Computed values

Within DFT-r2SCAN, LaIr4Ge2 (space group P42/mnm) is found to have an Ir–Ge nearest-neighbor distance of 2.54 Å and a La–Ge nearest-neighbor distance of 3.01 Å. Br4LiMnTl (space group No. 82) was studied in r2SCAN+U+rVV10, where its mean atoms-in-molecules (AIM) basin volume for Li equals 3.8 Å³, its mean atoms-in-molecules (AIM) basin volume for Tl equals 31.1 Å³, its mean atoms-in-molecules (AIM) basin volume for Mn equals 16.2 Å³ and its mean atoms-in-molecules (AIM) basin volume for Br equals 40.0 Å³. Within r2SCAN+U, F6TiTl3 (space group No. 71) is found to have a hole effective density of states (Nv) at room temperature of 1.4e+21 cm^-3, a spacing between the uppermost valence band and the next one of like spin of 2.80 eV and an absolute VBM↑–VBM↓ separation of 2.88 eV. Within r2SCAN+U, O8S2TlV (space group No. 147) is found to have an onset of opposite-spin states below the top of the valence band of 1.25 eV and a fully spin-polarised energy range at the bottom of the conduction band of 1.30 eV. MoTa6W3 (space group No. 11) was studied in DFT-r2SCAN, where its electric field gradient (EFG) V_zz at molybdenum nuclei equals 0.69 ×10²¹ V/m², its molybdenum electric field gradient (EFG) asymmetry parameter equals 0.71, its Mo NQCC (absolute value) equals 0.370 MHz and its highest NQR transition frequency for Mo equals 0.103 MHz. Within r2SCAN+rVV10, BrF3Ru (space group No. 65) is found to have a B_0 of 22 GPa. Within r2SCAN+rVV10, LaCu2Sb2O4Se2 (space group I4/mmm) is found to have a Drude plasma frequency of 1.97 eV, a r.m.s. Fermi speed of 3.64 ×10⁵ m/s, a ρ_0λ product of 47.6 ×10⁻¹⁶ Ω m², a smallest principal plasma frequency of 0.60 eV, an ω_p,max of 2.37 eV and a product of resistivity and electron mean free path along the most favourable axis of 33.0 ×10⁻¹⁶ Ω m². F8IrPb2 (space group No. 12) was studied in DFT-r2SCAN, where its m_h* (6° from c) equals 5.5 mₑ, its effective hole mass along a direction tilted 6° from the normal to the b–c plane equals 39 mₑ and its b-axis hole effective mass equals 48 mₑ. Within DFT-r2SCAN, Na3AsS3 (space group P213) is found to have a mean atoms-in-molecules (AIM) basin volume for Na of 9.7 Å³, a mean atoms-in-molecules (AIM) basin volume for As of 21.8 Å³ and a mean atoms-in-molecules (AIM) basin volume for S of 34.8 Å³. CrRh3Ti4 (space group No. 123) was studied in DFT-r2SCAN, where its saturation magnetisation μ_0M_s equals 0.046 T and its P(E_F) equals -19 %. The 119Sn Mössbauer spectrum of SrAu4Sn (space group C2/m) was studied in DFT-r2SCAN, where its Sn Mössbauer isomer shift with respect to CaSnO3 or SnO2 equals 2.11 mm/s, its Sn quadrupole splitting equals 0.51 mm/s, its electric field gradient (EFG) V_zz at tin nuclei equals -5.63 ×10²¹ V/m² and its tin electric field gradient (EFG) asymmetry parameter equals 0.72. Within r2SCAN+rVV10, Sr3AuSn3Bi2 (space group P-62m) is found to have an electric field gradient (EFG) V_zz at bismuth nuclei of -70.2 ×10²¹ V/m², a bismuth electric field gradient (EFG) asymmetry parameter of 0.00, a Bi NQCC (absolute value) of 716 MHz and a highest NQR transition frequency for Bi of 119 MHz.